Computed values

r²SCAN predicts that ZrNiRuAl [F-43m] has a R(450 nm) of 47 %, a R(550 nm) of 44 %, a R(633 nm) of 44 % and a R(650 nm) of 45 %.
r²SCAN predicts that PdCuZn [P21/m, #11] has a number of electrons in occupied 4d states per Pd atom of 9.6, a centroid of the occupied Pd 4d PDOS (EF = 0) of -3.15 eV, a number of electrons in occupied 3d states per Cu atom of 9.8, a centroid of the occupied Cu 3d PDOS (EF = 0) of -2.80 eV, a number of electrons in occupied 3d states per Zn atom of 10 and a centroid of the occupied Zn 3d PDOS (EF = 0) of -7.49 eV.
r²SCAN gives Y2Mn2Cu15 [R-3m, #166] a largest spin magnetic moment in an atom-centered sphere of 3.73 μB.
r²SCAN gives RbEuZrF7 [Cmcm, #63] an effective mass of electrons along the crystallographic c axis of 7.9 m₀, an effective mass of electrons along the crystallographic b axis of 22 m₀ and an electron effective mass me* along the a direction of 37 m₀.
r²SCAN gives Y4PtAl3 [Pmm2, #25] a theoretical VBM–CBM gap of 0.00 eV.
r²SCAN gives Sr3Sn2 [P4/mbm, #127] a net magnetic moment μ of 0.12 μ_B/atom.
r2SCAN+rVV10 gives La2ZrSe5 [Pnma, #62] an effective mass of electrons along the crystallographic b axis of 0.67 m₀, an effective mass of electrons along the crystallographic c axis of 0.86 m₀ and an electron effective mass me* along the a direction of 1.1 m₀.
r2SCAN+U predicts that CeCm3(PO4)4 [Cm, #8] has a distance between the nearest phosphorus and oxygen atoms of 1.54 angstrom, a shortest Cm–O bond length of 2.40 angstrom and a distance between the nearest cerium and oxygen atoms of 2.42 angstrom.